DFT results

We ran transition-state theory on ωB97M-V//r²SCAN+rVV10 on the ligand transfer F* + Al(C2H5)3 → C2H5* + AlF(C2H5)2, which hands C2H5 to a top Si atom (originally bonded to 3 O and 1 F) on (101) surface of α-cristobalite SiO₂ with 4.9 F/nm² (1.63 nm² cell) (remark: r2SCAN+rVV10 missed its lab check on barriers; a higher saddle may lie on the way) and found that its common logarithm of the elementary-step rate constant in s⁻¹ at 150 °C, referenced to the adsorbed state is 2.4, its common logarithm of the elementary-step rate constant in s⁻¹ at 250 °C, referenced to the adsorbed state is 4.2 and its common logarithm of the elementary-step rate constant in s⁻¹ at 350 °C, referenced to the adsorbed state is 5.4.